{"formula": "AlN", "case": "substitutional As on the N site, charge +1, spin 1/2, about C3v symmetry, nucleus: Al with 4 N at 1.86 to 1.93 Å, 4.77 Å from the atom with the most spin, mean of 3 alike", "xc": "DFT-HSE06", "remark": "the isotropic part lacks core polarization", "principal ²⁷Al hyperfine value (smallest in size) [MHz]": 3.60, "principal ²⁷Al hyperfine value (middle in size) [MHz]": 3.85, "principal ²⁷Al hyperfine value (largest in size) [MHz]": 8.05}
{"formula": "alpha-Al2O3", "case": "complex of substitutional Ge on the Al site and an O-site vacancy, charge -2, spin 1/2, about C1 symmetry, nucleus: Al with 5 O at 1.87 to 2.05 Å, 2.34 Å from the atom with the most spin", "xc": "DFT-HSE06", "remark": "the isotropic part lacks core polarization", "principal ²⁷Al hyperfine value (smallest in size) [MHz]": 33.4, "principal ²⁷Al hyperfine value (middle in size) [MHz]": 34.6, "principal ²⁷Al hyperfine value (largest in size) [MHz]": 46.1}